{"formula": "W on Zn's site with added H near the interface of amorphous HfO2 on amorphous InGaZn4O7", "case": "0.3 Å into the amorphous HfO2 from interface 1", "xc": "r2SCAN meta-GGA", "remark": "one site in one model; one charge is only metastable; the passivant doesn't stay bonded at the defect; includes a wider rearrangement of the stack; the same calculation in HSE06 missed its lab check", "transition level above valence band of amorphous InGaZn4O7 (+4/+3) [eV]": 2.57}
{"formula": "N replacing O near the interface of an amorphous Al2O3 layer on amorphous InGaZn4O7", "case": "at a depth of 0.3 Å in amorphous Al2O3 from interface 1, with 1 Al, 1 Ga and 2 Zn nearest neighbors", "xc": "HISS", "remark": "one site in one model; includes a wider rearrangement of the stack; not converged with the cell's size; an unsure charge correction; the same calculation in HSE06 missed its lab check", "transition level above valence band of amorphous InGaZn4O7 (+5/+4) [eV]": 1.17}